Simulation summary

With rev-vdW-DF2, we obtain for CH$_2$CHCCH on the (10-11) surface of ruthenium a ΔE$_{ZPE}$,ads of -0.03 eV, a q$_{ads}$ (Bader) of -0.78 e, a Δφ on adsorption at 0.93 nm² per adsorbate of -0.57 eV and a highest adsorbate normal-mode frequency (harmonic approximation) of 3004 cm^-1. Calculations on one Sn atom on substrate-free monolayer 1H-TaS$_2$ with one vacant Ta site with r²SCAN+rVV10 on rev-vdW-DF2 geometries (remark: this method missed its lab check; noisy, as this method makes the sheet falsely magnetic) yield an adsorption energy at the most stable site, relative to the isolated atom (positive = bound) of 5.75 eV, a saddle-point energy for passing through, measured from the free-atom limit of -4.52 eV, a relative energy of the deepest site (zero: adatom on pristine sheet) of -2.21 eV and an energy at the through-sheet saddle point with respect to an adatom on the defect-free sheet of -0.99 eV. Calculations on gaseous P(NMe2)2⁻ (singlet, anion of: bis(dimethylamido)phosphorus) with ωB97X-D3(BJ) yield a charge on the P atom from Hirshfeld population analysis (HPA) of -0.30 e and a Hirshfeld fragment charge of each dimethylamide ligand of -0.35 e. With r2SCAN meta-GGA, we obtain for 1L-SnSe in the SnS-type phase (zigzag-direction strain of +4%, laterally clamped, geometry optimization from a polar state) (remark: not checked against measurements) a vacuum-aligned VBM (upper-side vacuum) of -4.977 eV and an E$_C$ − E$_{vac}$,top of -3.341 eV. Calculations on the nitrogen-on-oxygen substitutional defect in amorphous indium-gallium-zinc oxide (In:Ga:Zn molar ratio of 2:1:1) (fourfold O site in the pristine host, with Zn at 1.94 Å and In at 2.12, 2.14 and 2.19 Å) with DD-PBE0 (remark: a learned potential made the glass; not checked against measurements, and a related check on crystals missed; one site in one model) yield a (+/−) CTL below the CBM of 1.25 eV and a (+/−) CTL above the VBM of 1.91 eV. With HSE06 hybrid DFT, we obtain for an N dangling bond (backed by two Si and one Ga) near the interface of Si3N4 on the polar faces of GaN (1.1 Å into the amorphous Si3N4 from interface 1, the Ga face, (0001), of GaN against Si3N4, total charge 0, reaction: N-H → bare N + H on a nearby anion) (remark: one path at one site in one model; not checked against measurements) a forward barrier height of 2.35 eV, a backward barrier of 2.14 eV and a reaction energy of 0.21 eV. With DFT-LDA, we obtain for antipolar orthorhombic (Pbca) HfO$_2$ doped with 6.25 cat.% Si (epitaxial constraint: polar phase (001), biaxial strain -3%, orientation of lowest energy for this phase, 1 SQS, Hf$_{30}$Si$_2$O$_{64}$) (remark: not checked against measurements) a total energy relative to the ferroelectric orthorhombic (Pca2_1) film of -42.5 meV per formula unit. With transition-state theory on PBE0-D3(BJ), we obtain for the gas-phase reaction MoO2(tBu-amd)2 + H2 → MoO2H(tBu-amd) + HtBu-amd (tBu-amd: N,N'-di-tert-butylacetamidinato) (remark: not checked against measurements) a log10 of the effective first-order rate constant in s⁻¹ for 100 Pa of coreactant at 200 °C of -11.3, a log10 of the effective first-order rate constant in s⁻¹ for 100 Pa of coreactant at 300 °C of -8.8 and a log10 of the effective first-order rate constant in s⁻¹ for 100 Pa of coreactant at 400 °C of -7.0. With CCSD(T)//ωB97X-D3(BJ), we obtain for the gas-phase dissociative ionization e⁻ + MoHCl3 → MoCl3 + H⁺ + 2 e⁻ (remark: not checked against measurements) a 0 K thermochemical threshold energy of 16.00 eV. With rev-vdW-DF2 + harmonic transition-state theory, we obtain for outward diffusion of F at the Si-terminated CoSi2(111) surface (the most weakly bound atom of an adsorbed layer of 10.1 F atoms/nm² (5 per cell), with the others left on the surface, from its most stable site 2.58 to 5.16 Å deep to that up to 2.58 Å deep) (remark: not checked against measurements; the thin clean slab is slightly more stable with its upper planes slid) a decadic logarithm of the 200 °C rate coefficient in s⁻¹ of 7.9, a decadic logarithm of the 300 °C rate coefficient in s⁻¹ of 8.8 and a decadic logarithm of the 400 °C rate coefficient in s⁻¹ of 9.4. Calculations on the band of the Ge-H stretch of GeH bonded to Ge and two Si (one mode per cell) at the reacting site after the step SiH2Cl2(g) → SiHCl2* + H* (at the two atoms of one dimer (bare Ge and bare Ge)) on bare Si(001) slab with the (2×1) reconstruction (supercell cross-section 2.4 nm²) with rev-vdW-DF2 (remark: the product may have lower forms) yield a harmonic frequency ω of 1982 cm^-1. With r²SCAN+rVV10, we obtain for the etch reaction InF3(s) + CO(g) → InF3(CO)(g) of crystalline InF$_3$ in R-3c an energy change of the overall reaction per etched atom of 3.11 eV. Calculations on CCHCHCHCC on the (321) surface of molybdenum with rev-vdW-DF2 yield a closest C(ads)–Mo(surf) contact of 2.02 Å, a maximum C-C bond length within the adsorbate of 1.45 Å and a length of the longest C-H bond within the adsorbed species of 1.10 Å. With r²SCAN+rVV10, we obtain for a rearranged form of bare C54-TiSi2(001), after adsorbing 15.3 H per nm² (1.57 nm² cell) (remark: a rebuilt layer, which a real surface needn't reach) a Q$_{Bader}$ (mean, before modification) of surface Si that ends up bonded to 2 added H of -0.59 e, a ⟨q$_{Bader}$⟩ after modification, surface Si coordinated by 2 added H of 0.57 e, a mean length of the intact back bonds to Si, Ti before the modification (surface Si bonded to 2 H of the added atoms) of 2.576 Å and a mean length of the intact back bonds to Si, Ti after the modification (surface Si bonded to 2 H of the added atoms) of 2.612 Å. With LC-ωPBE-D3(BJ)/SMD//B3LYP-D4, we obtain for Si–N bond scission by aqueous HF/CH3COOH in the SiN_x model cluster Si(OH)$_3$-N(SiH$_3$)$_2$ (reactants plus 3 explicit H2O, preformed etchant complex conc. 1 M, associative mechanism) (remark: this method missed its lab check; the change with temperature is unreliable; ωB97M-V's Si-N barriers are far below those from measured etch rates) a log₁₀(k$_{TST}$/s⁻¹) per bond (80 °C, [preassociated etchant] = 1 M) of 1.3. Calculations on RuO4 adsorbed on a full inhibitor layer of methanesulfonic acid (bound by MeSO3H + OH* → CH3SO3* + H2O; 0.7 per nm²) on methylated amorphous SiO2 (a model of SiOCH), with 2.8 Si-CH3 and 1.4 OH per nm² (1.45 nm² cell) with transition-state theory on HSE06-D3(BJ)//r²SCAN+rVV10 (remark: not checked against measurements; one patch of a glass that a learned potential made; the slab may have a lower form; with estimated vibrations) yield a molecular desorption activation energy from the local Arrhenius slope at 250 °C of 0.51 eV, a log10 of the first-order rate constant for molecular desorption in s⁻¹ at 150 °C of 9.3, a log10 of the first-order rate constant for molecular desorption in s⁻¹ at 250 °C of 10.5 and a log10 of the first-order rate constant for molecular desorption in s⁻¹ at 350 °C of 11.3.